compound & case & theory & remark & ¹¹⁵In C_Q [MHz] \\
\hline
amorphous InGaZnO4 (cooled at 3 K/ps) & In atom (bonded to 6 O; 3.19 Å from the defect) at an O vacancy holding one H (charge -1; as H on metal; the missing O was bonded to 2 Ga and 1 Zn; nearest metals Zn at 1.4 Å, Ga at 1.4 Å, Ga at 2.0 Å, Zn at 3.4 Å and Zn at 3.7 Å) & LAK on r2SCAN geometries & such values missed their lab check, which had only other elements; a learned potential made the glass; it may ionize in a larger cell; metals trap two of the electrons, and in HSE06 such forms are almost never as stable as charge +1 & -125 \\